Simulation summary

crystal & symmetry & system & experiment & method & remark & result \\
\hline
ZrRh8Sb2 & Immm & neutral H interstitial, 33-atom cell & - & PBEsol & - & mean density of states in a window of roughly ±0.4 eV centred on E_F 0.764 states/eV per atom \\
ordered Ge0.1875Si0.8125 & C2 & neutral Ge-site vacancy (site 2 of 2), 48-site supercell, μ_Ge at the Ge-rich limit & - & HSE06 & doubtful: it includes the strain energy of another functional's geometry & formation energy E_f 4.11 eV \\
Zr6NO & P-31c & P substituting for O, 1 out of 4 & - & PBEsol & - & substitution energy E_sub 3.68 eV \\
CuCrO2 & Cmcm & Pb substituting for Cu, 1 in 8 & undoped CuCrO2 (R-3m): band gap 3.2 eV & HSE06 & doubtful & calculated largest energy gap near the Fermi level 0.876 eV; net spin magnetization integrated over the cell 0.000 μ_B; maximum atom-resolved spin moment 2.831 μ_B \\